| Crystal | Space group | System | Theory | Remark | Result |
|---|---|---|---|---|---|
| Pt5Zn2Al | Pbam | Pd substituting for Pt (next to 1 Al, 7 Pt and 4 Zn), 1 in 20 | r2SCAN | - | electronic density of states near the Fermi level (within about 0.4 eV) 0.349 states/eV per atom |
| Sc5SnTe5 | C2/m | (100) surface, 12.2 Å film | BEEF-vdW | - | work function Φ 4.15 eV |
| Mg2InN | R-3m | - | PET-OMat-S (machine-learned potential) | - | ΔEf -0.50 eV per atom |
| Rb2Ag2GeS4 | C2/c | Na substituting for Ag (site 1 of 2), 1 in 8 | PBEsol | - | substitution energy -1.44 eV |
| Y5SbSe4 | C2/m | P_Se (site 2 of 2), 1 in 20 | r2SCAN | - | substitution energy -0.35 eV |
| Ba4SnP | P4/mmm | (101) surface, 18.2 Å film | SCAN+rVV10 | - | calculated energy band gap 0.00 eV |
| Ta4FeCo | I422 | (1 0 0) surface, 12.1 Å film | HISS | doubtful: it includes the strain energy of another functional's geometry | specific surface energy 3.21 J/m2 |
| Y2PdAuAl4 | Amm2 | - | PET-MAD-S 1.6 (machine-learned potential) | without LO-TO splitting | highest Γ-point phonon frequency 354 cm^-1 |